Simulation summary

| compound | symmetry | case | functional | remark | result |
|---|---|---|---|---|---|
| TeSe2 | No. 5 | 2D slab, 1L | HSE06+D3 | - | calculated E_gap 2.6 eV |
| Nb3Au2 | No. 139 | Zn atom occupying an Au lattice site (ZnAu), 1/10 substitution | SOGGA | doubtful: it includes the strain energy of another functional's geometry | substitution energy E_sub 0.2 eV |
| Ti3C2O | C2/m | (010) surface, 9.1 Å film | r2SCAN meta-GGA | - | surface formation energy 2.6 J m⁻² |
| MnFe2Al3 | No. 123 | (101) facet, 5.4 Å thick | HSE06 hybrid DFT | - | average DOS within approximately ±0.2 eV of the Fermi level 0.340 states/eV per atom; spin polarisation in the vicinity of the Fermi level -17.05 %; largest atomic spin magnetic moment 3.737 Bohr magnetons |
| CrPt5 | P-62m | - | r2SCAN meta-GGA | - | average DOS within approximately ±0.4 eV of the Fermi level 1.211 states/eV per atom; spin polarisation in the vicinity of the Fermi level 42.80 %; largest atomic spin magnetic moment 3.261 Bohr magnetons |
| InGa2AlO6 | R-3 | neutral Al interstitial, 40-atom cell, from the pure elements | GGA-PBEsol | - | energy of formation 0.4 eV |
| Co4Pd | No. 166 | (11-20) facet, 5.1 Å thick | HSE06 hybrid DFT | - | E_vac − EF 4.3 eV |
| Ni | R-3m | (10-11) surface, 10.5 Å film | HSE06 hybrid DFT | - | average DOS within approximately ±0.2 eV of the Fermi level 0.276 states/eV per atom; spin polarisation in the vicinity of the Fermi level -27.29 %; largest atomic spin magnetic moment 1.136 Bohr magnetons |
| LiAgMn2Zr2S8 | No. 44 | - | MACE-MPA-0 (machine-learned potential) | not the ground state | cell volume per atom 21 Å³/atom |
| Sn3Ge4SeTe6 | No. 8 | neutral Se on the Te site (SeTe) (site 6 of 6), 42 atoms per supercell | DFT-LDA | - | calculated energy gap between occupied and unoccupied states 0.191 eV |
| CaIrSn | No. 129 | (100) facet, 8.8 Å thick | MACE-MPA-0 (machine-learned potential) | - | surface formation energy 0.8 J m⁻² |
| Li2SeI6 | R-3 | sheet, 1 layer | r2SCAN+D4 | - | E_vac − E_VBM 6.6 eV |
| SnGeSe4 | No. 112 | (101) facet, 5.0 Å thick | GGA-PBEsol | - | electron affinity 4.4 eV |
| FrSnAs | P63mc | (10-10) surface, 7.3 Å film | r2SCAN meta-GGA | - | calculated E_gap 0.5 eV |
| ZrSe2Br2 | No. 12 | Te atom occupying a Br lattice site (TeBr), 1/12 substitution | RS-DDH | - | calculated largest spacing between adjacent energy levels near the Fermi level 1.554 eV; calculated energy gap between occupied and unoccupied states 1.554 eV; net spin magnetisation per cell 1 Bohr magnetons; largest atomic spin magnetic moment 0.541 Bohr magnetons |
| CaMgAuIn | No. 12 | (110) facet, 4.1 Å thick | HSE12s+SOC | - | E_vac − EF 3.0 eV |